Relaxed structures from a DFT study of the reaction MoH2Cp2* → MoHCp2* + H* on Si-terminated tetragonal MoSi2(112) precovered with 4.8 CH3 per nm²

They can include metastable forms and reference structures, such as a clean host or a free molecule. Learned potentials proposed many of the starting structures, and made any amorphous part.

A slab (C8H24Mo32Si80), relaxed in rev-vdW-DF2 with the first 64 atoms held:
144
Lattice="12.8556 0 0 -0.0108 12.8556 0 0 0 27.5" pbc="T T F"
Si 0.033 0.033 6
Si 6.461 0.033 6
Si 3.244 3.247 6
Si 9.672 3.247 6
Si 0.028 6.461 6
Si 6.456 6.461 6
Si 3.239 9.675 6
Si 9.667 9.675 6
Si 4.03 0.817 6.673
Si 10.458 0.817 6.673
Si 0.814 4.031 6.673
Si 7.242 4.031 6.673
Si 4.025 7.245 6.673
Si 10.453 7.245 6.673
Si 0.808 10.459 6.673
Si 7.236 10.459 6.673
Mo 1.63 1.631 7.321
Mo 8.058 1.631 7.321
Mo 4.841 4.845 7.321
Mo 11.269 4.845 7.321
Mo 1.624 8.059 7.321
Mo 8.052 8.059 7.321
Mo 4.836 11.273 7.321
Mo 11.263 11.273 7.321
Si 5.657 2.445 7.968
Si 12.085 2.445 7.968
Si 2.44 5.659 7.968
Si 8.868 5.659 7.968
Si 5.652 8.873 7.968
Si 12.079 8.873 7.968
Si 2.435 12.087 7.968
Si 8.863 12.087 7.968
Si 0.015 0.015 8.641
Si 6.443 0.015 8.641
Si 3.226 3.229 8.641
Si 9.654 3.229 8.641
Si 0.01 6.443 8.641
Si 6.438 6.443 8.641
Si 3.221 9.657 8.641
Si 9.649 9.657 8.641
Mo 4.042 0.829 9.289
Mo 10.47 0.829 9.289
Mo 0.826 4.043 9.289
Mo 7.253 4.043 9.289
Mo 4.037 7.257 9.289
Mo 10.465 7.257 9.289
Mo 0.82 10.471 9.289
Mo 7.248 10.471 9.289
Si 1.642 1.643 9.937
Si 8.069 1.643 9.937
Si 4.853 4.857 9.937
Si 11.281 4.857 9.937
Si 1.636 8.071 9.937
Si 8.064 8.071 9.937
Si 4.847 11.285 9.937
Si 11.275 11.285 9.937
Si 5.639 2.427 10.609
Si 12.066 2.427 10.609
Si 2.422 5.641 10.609
Si 8.85 5.641 10.609
Si 5.633 8.855 10.609
Si 12.061 8.855 10.609
Si 2.417 12.069 10.609
Si 8.845 12.069 10.609
Mo 9.643 9.654 11.248
Mo 0.021 0.02 11.269
Mo 6.439 0.025 11.253
Mo 3.236 3.224 11.272
Mo 9.655 3.236 11.259
Mo 0.011 6.431 11.29
Mo 6.438 6.44 11.252
Mo 3.217 9.649 11.261
Si 4.043 0.808 11.883
Si 10.443 0.815 11.874
Si 7.223 4.037 11.852
Si 4.017 7.237 11.882
Si 10.442 7.237 11.869
Si 0.808 10.448 11.879
Si 7.232 10.453 11.864
Si 0.816 4.043 11.989
Si 1.662 1.56 12.545
Si 8.07 1.622 12.715
Si 11.258 4.818 12.743
Si 4.85 4.868 12.736
Si 8.055 8.07 12.726
Si 11.254 11.277 12.73
Si 1.634 8.089 12.755
Si 4.851 11.277 12.75
Mo 12.059 2.36 13.137
Mo 5.636 8.858 13.121
Mo 12.034 8.874 13.11
Mo 2.418 12.043 13.133
Mo 8.83 12.054 13.119
Mo 5.61 2.407 13.186
Mo 8.833 5.633 13.15
Mo 2.461 5.661 13.159
Si 6.516 0.006 13.833
Si 3.25 3.256 13.847
Si 6.49 6.482 13.839
Si 12.749 6.591 13.82
Si 9.663 9.701 13.836
Si 0.05 12.843 13.85
Si 9.745 3.198 13.859
Si 3.283 9.671 13.853
Si 7.324 3.859 14.3
Si 4.166 0.533 14.509
Si 10.496 0.62 14.486
Si 4.153 7.133 14.483
Si 10.292 7.349 14.488
Si 0.789 10.365 14.494
Si 7.211 10.381 14.489
Si 1.068 2.622 14.713
H 1.957 5.484 15.186
C 0.89 5.875 15.278
H 0.32 5.039 15.712
H 0.965 6.694 16.012
C 4.259 0.454 16.412
C 10.458 0.612 16.391
C 4.116 7.127 16.391
C 10.283 7.273 16.394
C 0.823 10.368 16.403
C 7.231 10.369 16.395
C 1.184 2.359 16.598
H 9.461 0.94 16.728
H 10.659 6.292 16.725
H 7.548 9.374 16.745
H 4.569 12.293 16.692
H 4.982 1.18 16.81
H 1.083 1.29 16.839
H 11.219 1.271 16.832
H 4.243 6.098 16.765
H 9.25 7.374 16.763
H 3.156 7.516 16.763
H 4.925 7.756 16.791
H 10.905 8.067 16.834
H 1.048 9.354 16.771
H 6.214 10.551 16.777
H 12.685 10.653 16.784
H 1.578 11.064 16.798
H 7.913 11.129 16.804
H 10.604 12.438 16.75
H 3.276 0.63 16.869
H 2.124 2.737 17.024
H 0.338 2.886 17.069
